Simulation summary

- Ca-Sn co-doped h-BN-like AlN (4.17% Ca, 4.17% Sn of cation sites), constrained to be planar, zero external stress, random alloy modelled by one Al₄₄Ca₂Sn₂N₄₈ SQS: HSE06 on r2SCAN+rVV10 geometries (remark: this method missed its lab check) theoretical band gap Eg (counting any defect levels) 3.84 eV